First-principles data

We ran HSE on N on O's site next to a vacancy of O in MgO in Fm-3m (charge 0, spin 1/2, about C2v symmetry, nucleus: Mg with 5 O at 2.02 to 2.10 Å, 3.12 Å from the atom with the most spin, mean of 2 alike) (remark: the isotropic part lacks core polarization) and found that its ²⁵Mg Fermi contact term a$_{iso}$ is -12.2 MHz and its anisotropic ²⁵Mg hyperfine coupling constant b (A∥ = a + 2b) is -1.41 MHz.